Calculated properties

crystal	symmetry	method	mean electron effective mass [m_e]
Na2ReO3	P63/mcm	r2SCAN meta-GGA	0.86
Cs3NbTeS3	R3m	r²SCAN+rVV10	1.40
FrYbCl3	Pm-3m	r²SCAN+rVV10	0.35
Na2Ru(OH)6	P-3	r²SCAN+rVV10	17.00